Simulation summary

HSE06 hybrid DFT predicts that Nb<sub>2</sub>VAu<sub>2</sub>(001) in I4/mmm, #139 (film 7.6 angstroms in thickness) (remark: doubtful) has a DOS within ~0.2 eV of E<sub>F</sub> of 0.779 states/eV per atom.

DFT (PBEsol) gives a (001)-oriented slab of FeNi<sub>2</sub> (~9 Å thick, outermost Fe replaced by Pt) a DOS within ~0.2 eV of E<sub>F</sub> of 1.013 states/eV per atom, a spin polarization near E<sub>F</sub> of -51.29 % and a maximum atom-resolved spin moment of 2.762 μ_B.

DFT-LDA gives YTi2Rh3 in P4/mmm a DOS within ~0.2 eV of E<sub>F</sub> of 0.745 states/eV per atom.

HISS predicts that Sc<sub>2</sub>GaSn<sub>3</sub>(001) in I4<sub>1</sub>/amd, #141 (film 7.5 angstroms in thickness) has a DOS within ~0.2 eV of E<sub>F</sub> of 0.708 states/eV per atom.